a-Ga-Zn-O (cation ratio Ga:Zn = 1:2), O atom (neighbours Zn at 1.97 Å (which has 4 O), Zn at 1.97 Å (4 O), Zn at 1.98 Å (4 O), Zn at 2.25 Å (4 O); 2.31 Å from the defect) at an O vacancy (charge 0; the missing O was bonded to 4 Zn; nearest metals Zn at 1.7 Å, Zn at 1.8 Å, Zn at 2.0 Å, Zn at 3.1 Å and Zn at 3.3 Å) by DFT (r2SCAN) (remark: such values missed their lab check; a learned potential made the glass) -> ¹⁷O NMR quadrupolar coupling parameter C_Q 2.68 MHz, EFG tensor asymmetry 0.34
amorphous InGaZnO_x (In/Ga/Zn molar ratio 2/3/1), O atom (bonded to 2 In, 1 Ga and 1 Zn; 3.22 Å from the defect) at an O vacancy holding one H (charge +1; as H on metal; the missing O was bonded to 1 In and 2 Ga; nearest metals Ga at 1.6 Å, In at 2.5 Å, Ga at 2.8 Å, Ga at 2.8 Å and In at 3.2 Å) by HSE06 on r2SCAN geometries (remark: such values missed their lab check; a learned potential made the glass; includes a lasting rearrangement of the glass) -> ¹⁷O NMR quadrupolar coupling parameter C_Q 3.73 MHz
a-Ga-Zn-O (cation ratio Ga:Zn = 1:1), O atom (bonded to 2 Ga and 1 Zn; 2.94 Å from the defect) at interstitial H (charge +1; as a hydroxyl; nearest metals Zn at 2.3 Å, Ga at 2.6 Å, Ga at 2.6 Å, Zn at 2.6 Å and Zn at 2.7 Å) by LAK on r2SCAN geometries (remark: such values missed their lab check; a learned potential made the glass) -> ¹⁷O NMR quadrupolar coupling parameter C_Q 5.27 MHz
a-In-Ga-O (cation ratio In:Ga = 2:1), O atom (bonded to 3 In; 2.76 Å from the defect) at two interstitial H from a split H2 (charge 0; as one H on metal and a hydroxyl; the metals nearest to either H are In at 1.8 Å, Ga at 2.6 Å, In at 2.7 Å, In at 2.7 Å and In at 2.8 Å) by LAK on r2SCAN geometries (remark: such values missed their lab check; a learned potential made the glass) -> ¹⁷O NMR quadrupolar coupling parameter C_Q 4.62 MHz
am-Ga₂O₃, O atom (bonded to 3 Ga; 3.63 Å from the defect) at an O vacancy with one H 2.3 Å away (charge -1; as H on metal; the missing O was bonded to 3 Ga; the metals nearest to the vacant site are Ga at 1.0 Å, Ga at 1.7 Å, Ga at 3.0 Å, Ga at 3.5 Å and Ga at 3.6 Å) by DFT (r2SCAN) (remark: such values missed their lab check; a learned potential made the glass; metals trap two of the electrons; includes a lasting rearrangement of the glass) -> ¹⁷O NMR quadrupolar coupling parameter C_Q 6.04 MHz, EFG tensor asymmetry 0.39
a-In-Ga-O (cation ratio In:Ga = 1:5), O atom (bonded to 3 Ga; 3.05 Å from the defect) at an O vacancy holding one H (charge +1; as H on metal; the missing O was bonded to 3 Ga; nearest metals Ga at 1.5 Å, Ga at 1.9 Å, Ga at 3.4 Å, Ga at 3.6 Å and Ga at 3.6 Å) by HSE06 on r2SCAN geometries (remark: such values missed their lab check; a learned potential made the glass; includes a lasting rearrangement of the glass) -> ¹⁷O NMR quadrupolar coupling parameter C_Q 6.12 MHz
a-In-Ga-O (cation ratio In:Ga = 1:1), O atom (bonded to 3 In and 1 Ga; 3.67 Å from the defect) at an O vacancy holding one H (charge -1; as H on metal; the missing O was bonded to 3 In and 1 Ga; nearest metals Ga at 1.7 Å, In at 2.0 Å, In at 2.4 Å, In at 2.7 Å and In at 2.9 Å) by DFT (r2SCAN) (remark: such values missed their lab check; a learned potential made the glass; the structure isn't a minimum in HSE06; it may ionize in a larger cell; metals trap two of the electrons, and in HSE06 such forms are almost never as stable as charge +1) -> ¹⁷O NMR quadrupolar coupling parameter C_Q 4.03 MHz, EFG tensor asymmetry 0.32
a-In-Zn-O (cation ratio In:Zn = 1:2), O atom (bonded to 1 In and 3 Zn; 3.31 Å from the defect) at an O vacancy holding one H (charge +1; as H on metal; the missing O was bonded to 2 In and 2 Zn; nearest metals Zn at 1.9 Å, In at 2.3 Å, Zn at 2.6 Å, In at 2.7 Å and Zn at 3.1 Å) by DFT (r2SCAN) (remark: such values missed their lab check; a learned potential made the glass) -> ¹⁷O NMR quadrupolar coupling parameter C_Q -2.46 MHz, EFG tensor asymmetry 0.73
amorphous InGaZnO_x (In/Ga/Zn molar ratio 3/2/1), O atom (bonded to 1 In and 2 Ga; 2.83 Å from the defect) at an O vacancy (charge 0; the missing O was bonded to 2 In and 2 Ga; nearest metals Ga at 1.7 Å, Ga at 1.8 Å, In at 2.0 Å, In at 2.4 Å and In at 3.5 Å) by HSE06 on r2SCAN geometries (remark: such values missed their lab check; a learned potential made the glass; includes a lasting rearrangement of the glass) -> ¹⁷O NMR quadrupolar coupling parameter C_Q 4.81 MHz
amorphous InGaZnO_x (In/Ga/Zn molar ratio 1/3/2), O atom (bonded to 2 In and 2 Ga; 3.18 Å from the defect) at an O vacancy holding one H (charge +1; as H on metal; the missing O was bonded to 2 Ga and 1 Zn; nearest metals Ga at 1.8 Å, Ga at 1.9 Å, Zn at 2.2 Å, Ga at 2.9 Å and Zn at 3.4 Å) by HSE06 on r2SCAN geometries (remark: such values missed their lab check; a learned potential made the glass) -> ¹⁷O NMR quadrupolar coupling parameter C_Q -3.53 MHz
a-Ga-Zn-O (cation ratio Ga:Zn = 2:1), O atom (bonded to 3 Ga; 3.58 Å from the defect) at interstitial H (charge -1; as a hydroxyl; nearest metals Ga at 2.5 Å, Zn at 2.5 Å, Zn at 2.5 Å, Zn at 2.6 Å and Ga at 2.7 Å) by HSE06 on r2SCAN geometries (remark: such values missed their lab check; a learned potential made the glass; metals trap two of the electrons; includes a lasting rearrangement of the glass) -> ¹⁷O NMR quadrupolar coupling parameter C_Q 6.27 MHz
amorphous InGaZnO_x (In/Ga/Zn molar ratio 2/1/3), O atom (bonded to 2 In, 1 Ga and 1 Zn; 3.27 Å from the defect) at interstitial H (charge -1; as a hydroxyl; nearest metals In at 2.5 Å, In at 2.5 Å, Zn at 2.9 Å, In at 2.9 Å and Zn at 3.0 Å) by HSE06 on r2SCAN geometries (remark: such values missed their lab check; a learned potential made the glass; metals trap two of the electrons, and in HSE06 such forms are almost never as stable as charge +1; includes a lasting rearrangement of the glass) -> ¹⁷O NMR quadrupolar coupling parameter C_Q -2.03 MHz
a-In-Zn-O (cation ratio In:Zn = 1:5), O atom (bonded to 2 In and 2 Zn; 2.86 Å from the defect) at interstitial H (charge +1; as a hydroxyl; nearest metals Zn at 2.3 Å, Zn at 2.4 Å, In at 2.5 Å, In at 2.7 Å and Zn at 2.9 Å) by LAK on r2SCAN geometries (remark: such values missed their lab check; a learned potential made the glass) -> ¹⁷O NMR quadrupolar coupling parameter C_Q 4.17 MHz
a-In-Zn-O (cation ratio In:Zn = 1:1), O atom (bonded to 1 In and 3 Zn at 1.92 to 2.22 Å), quenched structure 7, no defects by HSE06 on r2SCAN geometries (remark: such values missed their lab check; a learned potential made the glass) -> ¹⁷O NMR quadrupolar coupling parameter C_Q -3.64 MHz
amorphous InGaZnO_x (In/Ga/Zn molar ratio 1/4/1), O atom (bonded to 2 In and 2 Ga; 3.65 Å from the defect) at interstitial H (charge +1; as a hydroxyl; nearest metals Ga at 2.4 Å, Ga at 2.4 Å, Ga at 2.7 Å, In at 3.1 Å and Ga at 3.1 Å) by HSE06 on r2SCAN geometries (remark: such values missed their lab check; a learned potential made the glass) -> ¹⁷O NMR quadrupolar coupling parameter C_Q -2.88 MHz
InGaZnO₄ quenched into the amorphous state at 3 K ps⁻¹, O atom (bonded to 1 In, 1 Ga and 1 Zn; 3.99 Å from the defect) at an O vacancy with one H 2.1 Å away (charge -1; as H on metal; the missing O was bonded to 2 In, 1 Ga and 1 Zn; the metals nearest to the vacant site are In at 1.3 Å, In at 2.1 Å, Ga at 2.3 Å, Zn at 2.7 Å and Ga at 3.4 Å) by LAK on r2SCAN geometries (remark: such values missed their lab check; a learned potential made the glass; metals trap two of the electrons, and in HSE06 such forms are almost never as stable as charge +1) -> ¹⁷O NMR quadrupolar coupling parameter C_Q 3.47 MHz
a-In-Ga-O (cation ratio In:Ga = 3:1), O atom (bonded to 3 In and 1 Ga; 2.97 Å from the defect) at an O vacancy (charge 0; the missing O was bonded to 2 In and 1 Ga; nearest metals In at 1.9 Å, In at 2.1 Å, Ga at 2.1 Å, In at 3.4 Å and In at 3.5 Å) by LAK on r2SCAN geometries (remark: such values missed their lab check; a learned potential made the glass; it may ionize in a larger cell) -> ¹⁷O NMR quadrupolar coupling parameter C_Q -2.86 MHz
amorphous InGaZnO_x (In/Ga/Zn molar ratio 3/1/1), O atom (bonded to 3 In and 1 Ga; 3.68 Å from the defect) at an O vacancy holding one H (charge -1; as H on metal; the missing O was bonded to 2 In and 2 Zn; nearest metals Zn at 1.7 Å, In at 1.9 Å, Zn at 2.2 Å, In at 2.4 Å and Zn at 3.3 Å) by LAK on r2SCAN geometries (remark: such values missed their lab check; a learned potential made the glass; it may ionize in a larger cell; metals trap two of the electrons, and in HSE06 such forms are almost never as stable as charge +1) -> ¹⁷O NMR quadrupolar coupling parameter C_Q -3.45 MHz
a-In-Ga-O (cation ratio In:Ga = 1:2), O atom (bonded to 2 In and 1 Ga at 1.77 to 2.11 Å), quenched structure 7, no defects by DFT (r2SCAN) (remark: such values missed their lab check; a learned potential made the glass; the sign means little, as η is near 1) -> ¹⁷O NMR quadrupolar coupling parameter C_Q -4.23 MHz, EFG tensor asymmetry 0.99
amorphous InGaZnO_x (In/Ga/Zn molar ratio 1/2/1), O atom (bonded to 3 Ga; 2.48 Å from the defect) at an O vacancy holding one H (charge -1; as H on metal; the missing O was bonded to 1 In, 1 Ga and 1 Zn; nearest metals Ga at 1.8 Å, Zn at 2.1 Å, In at 2.6 Å, Zn at 3.0 Å and Ga at 3.2 Å) by HSE06 on r2SCAN geometries (remark: such values missed their lab check; a learned potential made the glass; it may ionize in a larger cell; metals trap two of the electrons, and in HSE06 such forms are almost never as stable as charge +1) -> ¹⁷O NMR quadrupolar coupling parameter C_Q 6.05 MHz
amorphous InGaZnO_x (In/Ga/Zn molar ratio 5/1/3), O atom (bonded to 1 In and 3 Zn; 3.32 Å from the defect) at an O vacancy holding one H (charge +1; as H on metal; the missing O was bonded to 2 In and 2 Zn; nearest metals Zn at 1.8 Å, In at 2.2 Å, In at 2.2 Å, Zn at 2.9 Å and Zn at 3.5 Å) by HSE06 on r2SCAN geometries (remark: such values missed their lab check; a learned potential made the glass) -> ¹⁷O NMR quadrupolar coupling parameter C_Q 0.71 MHz
amorphous In-Ga-Zn oxide (In:Ga:Zn = 1:1:2), O atom (bonded to 2 In and 2 Zn at 1.96 to 2.54 Å), defect-free, quenched sample 7 by DFT (r2SCAN) (remark: such values missed their lab check; a learned potential made the glass) -> ¹⁷O NMR quadrupolar coupling parameter C_Q 1.98 MHz, EFG tensor asymmetry 0.45
a-Ga-Zn-O (cation ratio Ga:Zn = 1:5), O atom (bonded to 1 Ga and 3 Zn; 2.87 Å from the defect) at interstitial H (charge -1; as H on metal; nearest metals Zn at 1.7 Å, Zn at 1.8 Å, Zn at 2.8 Å, Zn at 3.3 Å and Zn at 3.4 Å) by HSE06 on r2SCAN geometries (remark: such values missed their lab check; a learned potential made the glass; usually not the lowest form at this charge) -> ¹⁷O NMR quadrupolar coupling parameter C_Q 4.17 MHz
am-In₂O₃, O atom (bonded to 4 In; 2.72 Å from the defect) at interstitial H (charge +1; as a hydroxyl; nearest metals In at 2.5 Å, In at 2.6 Å, In at 2.7 Å, In at 2.8 Å and In at 3.0 Å) by DFT (r2SCAN) (remark: such values missed their lab check; a learned potential made the glass; the sign means little, as η is near 1) -> ¹⁷O NMR quadrupolar coupling parameter C_Q -0.81 MHz, EFG tensor asymmetry 0.99
amorphous InGaZnO_x (In/Ga/Zn molar ratio 2/1/1), O atom (bonded to 1 In, 1 Ga and 1 Zn; 3.71 Å from the defect) at an O vacancy holding two H (charge +2; as one H on metal and a hydroxyl; the missing O was bonded to 1 In, 2 Ga and 1 Zn; nearest metals Ga at 1.7 Å, Zn at 2.0 Å, In at 2.2 Å, Ga at 2.9 Å and In at 3.8 Å) by LAK on r2SCAN geometries (remark: such values missed their lab check; a learned potential made the glass) -> ¹⁷O NMR quadrupolar coupling parameter C_Q 4.62 MHz
amorphous InGaZnO_x (In/Ga/Zn molar ratio 5/1/6), O atom (bonded to 2 In and 2 Zn; 3.07 Å from the defect) at an O vacancy holding two H (charge 0; as two H on metals; the missing O was bonded to 4 Zn; nearest metals Zn at 1.9 Å, Zn at 1.9 Å, Zn at 1.9 Å, Zn at 2.2 Å and Ga at 3.5 Å) by HSE06 on r2SCAN geometries (remark: such values missed their lab check; a learned potential made the glass) -> ¹⁷O NMR quadrupolar coupling parameter C_Q -1.53 MHz
amorphous In-Zn oxide (In:Zn = 2:1), O atom (bonded to 4 In; 3.66 Å from the defect) at an O vacancy (charge 0; the missing O was bonded to 3 In and 1 Zn; nearest metals In at 2.0 Å, In at 2.1 Å, In at 2.5 Å, Zn at 2.8 Å and In at 3.0 Å) by HSE06 on r2SCAN geometries (remark: such values missed their lab check; a learned potential made the glass; it may ionize in a larger cell) -> ¹⁷O NMR quadrupolar coupling parameter C_Q 1.79 MHz
a-Ga-Zn-O (cation ratio Ga:Zn = 5:1), O atom (bonded to 3 Ga; 2.61 Å from the defect) (the lower in coupling of 2 such) at an O vacancy holding two H (charge +2; as one H on metal and a hydroxyl; the missing O was bonded to 3 Ga; nearest metals Ga at 1.9 Å, Ga at 2.0 Å, Ga at 2.1 Å, Zn at 3.0 Å and Ga at 3.1 Å) by HSE06 on r2SCAN geometries (remark: such values missed their lab check; a learned potential made the glass) -> ¹⁷O NMR quadrupolar coupling parameter C_Q 5.12 MHz
amorphous In-Zn oxide (In:Zn = 5:1), O atom (bonded to 3 In at 2.08 to 2.12 Å), defect-free, quenched sample 6 by DFT (r2SCAN) (remark: such values missed their lab check; a learned potential made the glass) -> ¹⁷O NMR quadrupolar coupling parameter C_Q 4.07 MHz, EFG tensor asymmetry 0.61
amorphous InGaZnO_x (In/Ga/Zn molar ratio 3/1/2), O atom (bonded to 2 In and 2 Zn; 2.96 Å from the defect) at an O vacancy (charge 0; the missing O was bonded to 2 In, 1 Ga and 1 Zn; nearest metals In at 1.7 Å, Ga at 1.8 Å, In at 2.7 Å, Zn at 2.7 Å and Ga at 3.6 Å) by HSE06 on r2SCAN geometries (remark: such values missed their lab check; a learned potential made the glass) -> ¹⁷O NMR quadrupolar coupling parameter C_Q -4.10 MHz
amorphous InGaZnO_x (In/Ga/Zn molar ratio 2/1/2), O atom (bonded to 2 In, 1 Ga and 1 Zn; 3.59 Å from the defect) at an O vacancy (charge +2; the missing O was bonded to 2 In, 1 Ga and 1 Zn; nearest metals Ga at 1.6 Å, Zn at 2.1 Å, In at 2.6 Å, In at 2.8 Å and Zn at 3.4 Å) by HSE06 on r2SCAN geometries (remark: such values missed their lab check; a learned potential made the glass) -> ¹⁷O NMR quadrupolar coupling parameter C_Q 2.69 MHz
amorphous InGaZnO_x (In/Ga/Zn molar ratio 10/1/1), O atom (bonded to 2 In and 1 Ga; to 3 In and 1 Ga without the defect; 3.24 Å from the defect) at an O vacancy (charge 0; the missing O was bonded to 3 In; nearest metals In at 2.1 Å, In at 2.2 Å, In at 2.8 Å, In at 3.6 Å and In at 3.6 Å) by HSE06 on r2SCAN geometries (remark: such values missed their lab check; a learned potential made the glass; it may ionize in a larger cell; includes a lasting rearrangement of the glass) -> ¹⁷O NMR quadrupolar coupling parameter C_Q 5.72 MHz